{"formula": "α-cristobalite SiO2(101) with 4.9 single silanols per nm²", "case": "reaction O-GeCl3* + NH3 → O-GeCl2(NH2)* + HCl (co-reactant's ligand exchange; following O-H* + GeCl4 → O-GeCl3* + HCl; the grafted Ge is bonded to one O of the surface), 1.63 nm² cell", "xc": "rev-vdW-DF2//r²SCAN+rVV10", "remark": "r2SCAN+rVV10 missed its lab check on barriers", "energy barrier relative to the adsorbed reactants [eV]": 0.72, "energy of the activated complex with the isolated reactants taken as zero [eV]": -0.10, "E_a,rev (from adsorbed products) [eV]": 0.17, "overall activation energy (maximum energy increase from any state to any later state, including desorption) [eV]": 1.01}
{"formula": "H-terminated Ge(001)-(2×1)", "case": "reaction H* + H* → H2(g) (recombinative desorption) at neighbouring atoms of two dimers in one row (Ge-H and Sn-H), lateral cell area of 2.56 nm²", "xc": "RPBE//r²SCAN+rVV10", "remark": "r2SCAN+rVV10 missed its lab check on barriers", "barrier height [eV]": 1.15, "activation energy of the reverse reaction starting from the adsorbed products [eV]": 0.46}
{"formula": "Ge(111), with one H on each top Ge atom", "case": "etch step (*Ge)3GeBr + H2O(g) → (*Ge)2GeBr(OH) + *GeH (H2O breaking the Ge-Ge back bond), 1.25 nm² cell", "xc": "r²SCAN+rVV10", "remark": "this method missed its lab check on barriers", "activation barrier relative to the adsorbed state [eV]": 2.25, "relative energy of the transition state, with the separated reactants as zero [eV]": 2.04, "activation energy of the reverse reaction [eV]": 1.19}
{"formula": "otherwise clean (110)-oriented InAs surface", "case": "reaction Cl* + H* → HCl(g) (recombinative desorption) at two bonded surface atoms (In-Cl and As-H), lateral cell area of 1.57 nm²", "xc": "RPBE//r²SCAN+rVV10", "remark": "r2SCAN+rVV10 missed its lab check on barriers", "barrier height [eV]": 1.14, "activation energy of the reverse reaction starting from the adsorbed products [eV]": 0.41}
{"formula": "Si0.5Ge0.5(100)-(2×1), with one Cl on each dimer atom", "case": "etch step Cl2(g) → Cl (held as an anion, near the surface but with no covalent bond to it) + Cl (on its neighbour Si and a further Ge), with the surface's Si-Ge parted (the first reaction of Cl2 near the Si-Si back bond of (*Ge)(*Si)SiCl2; once the site has reacted with 1 Cl2), 1.22 nm² cell", "xc": "RPBE//r²SCAN+rVV10", "remark": "r2SCAN+rVV10 missed its lab check on barriers; a higher saddle may lie on the way; another bond may react more easily; includes the strain of a crowded layer; one random arrangement of the alloy", "activation barrier relative to the adsorbed state [eV]": 1.27, "relative energy of the transition state, with the separated reactants as zero [eV]": 1.41, "activation energy of the reverse reaction [eV]": 0.18, "overall barrier (largest rise from any state to a later one) [eV]": 1.41}
{"formula": "pristine InP(110)", "case": "reaction AsH3(g) → AsH2* + H* (dissociative adsorption; AsH2 goes to the In atom and H to the P atom) at two top atoms that face each other across a trough (bare In and bare P), lateral cell size 1.47 nm²", "xc": "RPBE//r²SCAN+rVV10", "remark": "r2SCAN+rVV10 missed its lab check on barriers", "energy barrier relative to the adsorbed reactants [eV]": 0.33, "energy of the activated complex with the isolated reactants taken as zero [eV]": 0.24, "activation barrier for the reverse reaction [eV]": 0.44}
{"formula": "Si46N32C26H28 model of a-SiCN:H at 21 at% H", "case": "reaction Si-C + H2 → Si-H + H-C of one molecule with one Si-C bond, for the bond with the lowest-lying transition state identified", "xc": "rev-vdW-DF2 on r²SCAN+rVV10 geometries", "remark": "barely checked against measurements; the glass is a bond-switching model; this glass's gap and easiest reactions may be those of defects; probably about 0.2 eV too low, to judge by coupled cluster on molecules", "energy barrier relative to the most stable pre-reaction complex at the bond [eV]": 1.40}
{"formula": "hydroxylated wurtzite ZnO(0001) (5.6 bridging OH nm⁻²)", "case": "reaction O-SnCl3* + H2O → O-SnCl2(OH)* + HCl (co-reactant's ligand exchange; following O-H* + SnCl4 → O-SnCl3* + HCl; the grafted Sn is bonded to one O and one OH of the surface), lateral cell area of 1.08 nm²", "xc": "RPBE//r²SCAN+rVV10", "remark": "r2SCAN+rVV10 missed its lab check on barriers; a higher saddle may lie on the way; the barrier may be largely the molecule's release from another site; the polar slab has an unscreened field; the saddle may be that of another motion", "activation barrier relative to the adsorbed state [eV]": 1.10, "ΔE‡ measured from the infinitely separated reactants [eV]": 0.30, "activation energy of the reverse reaction starting from an intermediate [eV]": 0.07, "overall activation energy, largest rise from any state to a later one, with desorption included [eV]": 1.29}
{"formula": "hydroxylated In2O3 (bixbyite) (111), 3.4 bridging OH/nm^2", "case": "reaction (O)2InMe* + H2O → (O)2In(OH)* + CH4 (co-reactant's ligand exchange; following O-H* + InMe3 → O-InMe2* + CH4 and then O-H* + O-InMe2* → (O)2InMe* + CH4; the grafted In is bonded to three O of the surface), lateral cell area of 1.78 nm²", "xc": "RPBE//r²SCAN+rVV10", "remark": "r2SCAN+rVV10 missed its lab check on barriers; the barrier may be largely the molecule's release from another site", "activation barrier relative to the adsorbed state [eV]": 1.52, "ΔE‡ measured from the infinitely separated reactants [eV]": 1.32, "activation energy of the reverse reaction starting from the adsorbed products [eV]": 1.38}
{"formula": "amorphous SiOₓ with x = 1.75 (modelled as Si40O70)", "case": "reaction Si-O + H2 → Si-H + H-O of one molecule with one Si-O bond, at the bond with the lowest transition state found", "xc": "PBE0-D3(BJ) on r²SCAN+rVV10 geometries", "remark": "barely checked against measurements; the glass is a bond-switching model; probably about 0.2 eV too low, to judge by coupled cluster on molecules", "energy barrier relative to the most stable pre-reaction complex at the bond [eV]": 1.86}
{"formula": "H-containing amorphous SiBCN (8 at.% H, simulated as Si28B24N54C8H10)", "case": "reaction B-C + CH3OH → B-OCH3 + H-C of one molecule with one B-C bond, for the bond with the lowest-lying transition state identified", "xc": "rev-vdW-DF2 on r²SCAN+rVV10 geometries", "remark": "barely checked against measurements; the glass is a bond-switching model; this glass's gap and easiest reactions may be those of defects; probably about 0.2 eV too low, to judge by coupled cluster on molecules; the molecule may have easier ways to react", "energy barrier relative to the most stable pre-reaction complex at the bond [eV]": 1.61}
{"formula": "bare monoclinic ZrO2(001)", "case": "etch step NF3(g) → F (on 2 Zr) + NF2 (near the surface, with no covalent bond to it) (NF3 breaking its N-F bond), 1.07 nm² cell", "xc": "HSE06-D3(BJ)//r²SCAN+rVV10", "remark": "not checked against measurements; the surface is metastable, as it has a lower form", "activation barrier relative to the adsorbed state [eV]": 0.51, "relative energy of the transition state, with the separated reactants as zero [eV]": 0.28, "activation energy of the reverse reaction [eV]": 1.28, "overall barrier (largest rise from any state to a later one) [eV]": 0.51}
{"formula": "otherwise hydrogen-covered, 2×1-reconstructed (001) surface of silicon", "case": "reaction Sb(CH3)3(g) → Sb(CH3)2* + CH3* (dissociative adsorption) at the two atoms of one dimer (bare Si and bare Si), lateral cell size 2.36 nm²", "xc": "HSE06-D3(BJ)//r²SCAN+rVV10", "remark": "r2SCAN+rVV10 missed its lab check on barriers", "energy barrier relative to the adsorbed reactants [eV]": 1.51, "energy of the activated complex with the isolated reactants taken as zero [eV]": -0.23, "activation barrier for the reverse reaction [eV]": 3.03}
{"formula": "hydroxylated α-Al2O3(0001) surface bearing 5.1 terminal and 5.1 bridging OH per nm²", "case": "reaction O-H* + SiH(NMe2)3 → O-SiH(NMe2)2* + HNMe2 (first ligand exchange), lateral cell area of 1.37 nm²", "xc": "ωB97M-V//r²SCAN+rVV10", "remark": "r2SCAN+rVV10 missed its lab check on barriers; a lower path may exist", "activation barrier relative to the adsorbed state [eV]": 1.09, "ΔE‡ measured from the infinitely separated reactants [eV]": 0.02, "activation energy of the reverse reaction starting from the adsorbed products [eV]": 1.61, "overall activation energy, largest rise from any state to a later one, with desorption included [eV]": 1.09}
{"formula": "GaF3(01-12) at its fivefold site", "case": "ligand transfer F* + AlCl3 → Cl* + AlFCl2, which hands Cl to a top Ga atom (originally bonded to 5 F), 2.01 nm² cell", "xc": "RPBE//r²SCAN+rVV10", "remark": "r2SCAN+rVV10 missed its lab check on barriers; no saddle was found; the ligand ends on another atom", "activation barrier relative to the adsorbed state [eV]": 0.29}
{"formula": "GaAs (111)A (clean, 2x2 reconstruction)", "case": "reaction AsH2C(CH3)3(g) → AsHC(CH3)3* + H* (dissociative adsorption; AsHC(CH3)3 goes to the Ga atom and H to the As atom) at two bonded surface atoms (bare Ga and bare As), lateral cell area of 1.66 nm²", "xc": "ωB97M-V//r²SCAN+rVV10", "remark": "r2SCAN+rVV10 missed its lab check on barriers", "activation barrier relative to the adsorbed state [eV]": 1.45, "ΔE‡ measured from the infinitely separated reactants [eV]": 0.69, "activation energy of the reverse reaction [eV]": 1.31, "overall energy barrier (largest rise from any state to a later one) [eV]": 1.45}
{"formula": "amorphous MgSiO3", "case": "reaction Si-O + HBr → Si-Br + H-O of one molecule with one Si-O bond, at one 1.64 Å bond picked for a low transition state, with the attacked Si bonded to 4 O, and the leaving O to 1 Si and 2 Mg at angles of 116° and 134° to the bond", "xc": "rev-vdW-DF2 on r²SCAN+rVV10 geometries", "remark": "barely checked against measurements; a learned potential made the glass; other bonds change too; probably about 0.2 eV too low, to judge by coupled cluster on molecules; the search is unsure in glasses with a metal; the highest of 2 saddles; includes the molecule's move from another atom, where it may react more easily; next to no barrier is left with zero-point energy; a higher saddle may lie on the way", "energy barrier relative to the most stable pre-reaction complex at the bond [eV]": 0.04}
{"formula": "hydroxylated monoclinic HfO2(001), with 7.6 bridging OH per nm²", "case": "reaction O-H* + AlEt3 → O-AlEt2* + C2H6 (first ligand exchange), lateral cell size 1.06 nm²", "xc": "r²SCAN+rVV10", "remark": "this method missed its lab check on barriers", "energy barrier relative to the adsorbed reactants [eV]": 0.32, "energy of the activated complex with the isolated reactants taken as zero [eV]": -1.71, "E_a,rev (from adsorbed products) [eV]": 0.98, "overall activation energy (maximum energy increase from any state to any later state, including desorption) [eV]": 0.32}
{"formula": "La2Si2O7 (amorphous)", "case": "reaction Si-O + CH3OH → Si-OCH3 + H-O of one molecule with one Si-O bond, single site picked for low TS energy, d(Si–O) = 1.62 Å, attacked Si coordination 4 O, leaving O coordination 1 Si + 2 La, angles to the bond at that O = 85°, 125°", "xc": "PBE0-D3(BJ) on r²SCAN+rVV10 geometries", "remark": "barely checked against measurements; a learned potential made the glass; other bonds change too; probably about 0.2 eV too low, to judge by coupled cluster on molecules; the search is unsure in glasses with a metal; includes the molecule's move from another atom, where it may react more easily", "energy barrier relative to the most stable pre-reaction complex at the bond [eV]": 1.09}
{"formula": "H-covered In0.5Ga0.5P(001)-2×2", "case": "reaction Ga(C2H5)3(g) + H* → Ga(C2H5)2* + C2H6(g) (exchange with a surface group; the molecule's C atom bonds to the surface group's H atom, and the rest of the molecule stays on the surface) at a surface P atom, one hydrogen atom per dimer, 1.28 nm² surface cell", "xc": "RPBE//r²SCAN+rVV10", "remark": "not checked against measurements; one random arrangement of the alloy", "activation barrier relative to the adsorbed state [eV]": 0.62, "ΔE‡ measured from the infinitely separated reactants [eV]": 0.85, "activation energy of the reverse reaction starting from the adsorbed products [eV]": 1.18, "overall activation energy, largest rise from any state to a later one, with desorption included [eV]": 0.85}
{"formula": "monolayer WS2", "case": "etch step F2(g) → 2 F (together on 1 S) (F2 breaking its F-F bond), 1.39 nm² slab model", "xc": "r²SCAN+rVV10", "remark": "not checked against measurements; no saddle was found", "reaction barrier relative to the initial structure of the pathway [eV]": 0.00}
{"formula": "β-Si3N4(0001) slab with 6.0 NH2 and 6.0 NH surface sites per nm²", "case": "reaction N-Zr(NH2)2(NMe2)* + NH3 → N-Zr(NH2)3* + HNMe2 (co-reactant's ligand exchange; following N-H* + Zr(NMe2)4 → N-Zr(NMe2)3* + HNMe2 and then N-Zr(NMe2)3* + NH3 → N-Zr(NH2)(NMe2)2* + HNMe2 and then N-Zr(NH2)(NMe2)2* + NH3 → N-Zr(NH2)2(NMe2)* + HNMe2; the grafted Zr is bonded to one N, one NH and one NH2 of the surface), lateral cell size 1.50 nm²", "xc": "HSE06-D3(BJ)//r²SCAN+rVV10", "remark": "r2SCAN+rVV10 missed its lab check on barriers", "energy barrier relative to the adsorbed reactants [eV]": 0.97, "energy of the activated complex with the isolated reactants taken as zero [eV]": 0.22, "E_a,rev (from adsorbed products) [eV]": 0.41, "overall activation energy (maximum energy increase from any state to any later state, including desorption) [eV]": 0.98}
{"formula": "(110)-oriented GaP surface, otherwise free of adsorbates", "case": "reaction H* + H* → H2(g) (recombinative desorption) at two bonded surface atoms (Ga-H and P-H), lateral cell size 1.25 nm²", "xc": "rev-vdW-DF2//r²SCAN+rVV10", "remark": "r2SCAN+rVV10 missed its lab check on barriers; a higher saddle may lie on the way", "activation energy E_a [eV]": 1.62}
{"formula": "(111) surface of diamond covered with hydrogen except at the reaction site", "case": "reaction PH3(g) → PH2* + H* (dissociative adsorption) at two neighbouring top atoms (bare C and bare C), lateral cell area of 0.88 nm²", "xc": "RPBE//r²SCAN+rVV10", "remark": "r2SCAN+rVV10 missed its lab check on barriers; a spin crossing wasn't calculated; its electronic state is in doubt", "activation barrier relative to the adsorbed state [eV]": 0.06, "activation energy of the reverse reaction [eV]": 2.69, "overall energy barrier (largest rise from any state to a later one) [eV]": 0.17}